DFT results

RPA@PBEsol on r²SCAN+rVV10 geometries run on bilayer of MoSSe (S-Mo-Se from the bottom) on MoSe2 midway between AbA BaB and AbA CbC stacking, stacking sequence read from the bottom up, capital letters denote anions, lattice-matched by strain (remark: not checked against measurements; sensitive to the layer spacing, which this method didn't relax) finished: stacking energy relative to AbA BaB = 20.40 meV per unit cell
HSE06 hybrid DFT run on B-tantala, B_Ta, Δμi = 0 for all elements, relative to the elemental phases (remark: a hybrid suits this metal reservoir poorly; not checked against measurements) finished: formation energy with the Fermi level at midgap = 5.19 eV, q minimizing the formation energy E_f(q) at EF = Eg/2 above the VBM = -2 e, formation energy (charge -2, Fermi level at VBM) = 9.95 eV
HSE06 on r²SCAN geometries run on amorphous InGaZnO_x (In/Ga/Zn molar ratio 5/1/6), O atom (bonded to 1 Ga and 2 Zn at 1.85 to 1.99 Å), melt-quench model no. 2, without defects (remark: such values missed their lab check; a learned potential made the glass; the sign means little, as η is near 1) finished: C_Q(¹⁷O) = -2.43 MHz
ωB97M-V/SMD//B3LYP-D4 run on the aqueous cleavage of the Nb-O bond of NbO(OH)2-ONbO(OH)2 (a cluster model of Nb2O5) by HF2⁻, 3 further explicit waters, etchant at 1 mol/L, a path on which the metal first binds the new group (remark: this method missed its lab check; includes the metal's uptake of water; the metal may hold too few waters; forms with a further bridge, which can be much lower, were left out) finished: electronic complexation energy (reactant complex minus separated reactants) = -96.1 kJ/mol, electronic energy of the first transition state (Nb–F bond formation with hydrogen transfer) with respect to the isolated reactants = -96.3 kJ/mol, ΔE_elec of Int1 (incoming non-aqua ligand coordinated to the metal, bond not yet cleaved) relative to infinitely separated reactants = -159.1 kJ/mol, electronic energy at the second saddle point (forming Nb···F bond) with the separated reactants taken as zero = -119.7 kJ/mol, relative electronic energy of intermediate 2 with the bond uncleaved and a new ligand other than water at the metal center (separated reactants = 0) = -184.8 kJ/mol, relative electronic energy of TS3 (H transfer, separated reactants set to zero) = -128.9 kJ/mol
HSE06 hybrid DFT run on a Si vacancy near the interface of SiO2 on Si(001) under 1.5% biaxial compression, 2.1 Å into the Si from interface 1, at a site bonded to 4 Si (remark: one site in one model; this method missed its lab check) finished: thermodynamic transition level ε(+1/0) relative to the Si valence band maximum = 0.37 eV, CTL (+1/0) depth below the Si CBM = 0.58 eV, (+1/0) charge transition level above the a-SiO2 VBM = 3.90 eV, energy from the +1/0 transition level up to the amorphous SiO2 CBM = 3.57 eV, thermodynamic transition level ε(0/-1) relative to the Si valence band maximum = 0.62 eV, CTL (0/-1) depth below the Si CBM = 0.33 eV
rev-vdW-DF2 run on NH2* + O* -> NH* + OH* step on the Si-terminated CoSi2(111) slab (remark: this method missed its lab check; a lower minimum lies just before the saddle; the top lies below the separated reactants or products) finished: activation energy relative to the separately adsorbed reactants = 0.43 eV
transition-state theory on r²SCAN+rVV10 run on isolated Cu adatom at an Ge-alloyed A-type step edge on Cu(111) (Ge in alternate edge sites) (remark: this method missed its lab check on barriers; the added element's arrangement is assumed) finished: terrace diffusion hop rate per path at 25 °C = 5.5e+10 s⁻¹
rev-vdW-DF2//r²SCAN+rVV10 run on otherwise H-covered Ge(001)-2×1, reaction AsH2C(CH3)3(g) → AsHC(CH3)3* + H* (dissociative adsorption) at the two atoms of one dimer (bare Ge and bare Ge), 2.56 nm² cell (remark: r2SCAN+rVV10 missed its lab check on barriers) finished: activation barrier from the adsorbed state = 0.62 eV, transition state energy with respect to the isolated reactants = -0.38 eV, reverse activation energy = 1.30 eV
harmonic transition-state theory on r²SCAN+rVV10//rev-vdW-DF2 run on the reaction (Cp)* → CHCHCHCHCH* on Si-terminated TaSi2(10-12) (remark: the same calculation in rev-vdW-DF2 missed its lab check on barriers) finished: log₁₀ of the forward rate constant kf (s⁻¹) at 200 °C = 1.6, log₁₀ of the forward rate constant kf (s⁻¹) at 300 °C = 3.5, log₁₀ of the forward rate constant kf (s⁻¹) at 400 °C = 4.9, 300 °C reverse rate constant, log10(k/s⁻¹) = 2.0
rev-vdW-DF2 run on surface reaction PO(ads) → O(ads) + P(ads) on Ir(111) finished: d(O–P) at the transition state for the bond being cleaved = 2.08 Å, TS imaginary mode frequency with a frozen slab (absolute value) = 241 cm^-1, net Bader charge on the adsorbate in the activated complex = -0.33 e, ZPE correction to Ea,fwd = -0.05 eV
transition-state theory on rev-vdW-DF2//r²SCAN+rVV10 run on OH-terminated amorphous SiO2 (4.1 OH nm⁻²), diethyl disulfide adsorbed, 1.45 nm² of surface per supercell (remark: not checked against measurements; one patch of a glass that a learned potential made; the slab has a lower form) finished: Arrhenius activation energy for molecular desorption (250 °C) = 0.89 eV, base-10 logarithm of the rate constant for desorption of the intact molecule in s⁻¹ at 150 °C = 6.3, base-10 logarithm of the rate constant for desorption of the intact molecule in s⁻¹ at 250 °C = 8.4, base-10 logarithm of the rate constant for desorption of the intact molecule in s⁻¹ at 350 °C = 9.7, base-10 logarithm of the rate constant for desorption of the intact molecule in s⁻¹ at 450 °C = 10.7
DFT (PBEsol) run on Al_5 cluster on a 1T-PtSe2 monolayer, unreacted adsorbed state (remark: the same calculation in r2SCAN+rVV10 missed its lab check; rests on an intact structure that is metastable against reacting with the surface; the program warned about an electronic state; the flat form isn't level) finished: energy of the heaped or upright form less the flat-lying form = -0.04 eV
DFT (PBEsol) run on F at the Σ5 (310)[001] symmetric tilt grain boundary in bcc Mo, boundary loaded with 1.27 solute atoms per nm² (remark: the same calculation in r2SCAN missed its lab check) finished: solute segregation energy from its most stable site in bulk Mo to the most favourable segregation site (negative for exothermic segregation) = -2.30 eV
DLPNO-CCSD(T)/CBS//B3LYP-D4 plus ωB97M-V/SMD solvation with no outer waters and a literature proton hydration energy run on H⁺ release in aqueous medium ([Ge(H3SiO4)(OH)3] + H2O ⇄ [Ge(H3SiO4)(OH)4]⁻ + H⁺), ligand, in any protonation state: silicate (remark: the same calculation in ωB97M-V/SMD missed its lab check; the method's mean absolute error on like measurements is 4.4 log units) finished: pKa value at 25 °C = 11.1
r2SCAN meta-GGA run on hexagonal La2O3 (P-3m1), Zn on La's site, net spin 3 μB at charge +2 and 2 μB at charge +1 (remark: the same atoms are lower as another defect; the spin is unsure; one charge would lose its carrier to a band; the host itself traps this carrier about as well; this method missed its lab check) finished: (+1/+2) double donor level above the valence band = -0.08 eV, (+1/+2) double donor level below the conduction band = 4.31 eV
r2SCAN meta-GGA run on amorphous InGaZnO_x (In/Ga/Zn molar ratio 1/1/4), O atom (bonded to 1 Ga and 2 Zn; 3.15 Å from the defect) at an O vacancy holding one H (charge -1; as H on metal; the missing O was bonded to 1 In and 3 Zn; nearest metals Ga at 1.5 Å, In at 1.8 Å, Zn at 2.5 Å, Zn at 2.6 Å and Zn at 3.3 Å) (remark: not checked against measurements; a learned potential made the glass; metals trap two of the electrons, and in HSE06 such forms are almost never as stable as charge +1; without the cell's charged background, about 0.2 eV higher per unit of positive charge; with the core hole its sign may differ) finished: initial-state O 1s binding energy relative to the average for oxygen in the defect-free film = -0.27 eV, O 1s binding energy shift in the initial-state approximation, relative to the same atom without the defect = 0.20 eV